* (100) Nb3B2 surface [P4/mbm], 6.2-Å-thick slab: PBE ⟨d_NN⟩ 2.135 Å, vertical distance between the film's topmost and bottommost nuclei 4.930 Å, closest atom–atom distance 1.758 Å
* Ti3ZrHf4S16 [P-3m1], neutral Li interstitial (Li_i), 24-atom simulation cell: HSE06 calculated largest spacing between adjacent energy levels near the Fermi level 0.954 eV, calculated ε(lowest unoccupied) − ε(highest occupied) 0.000 eV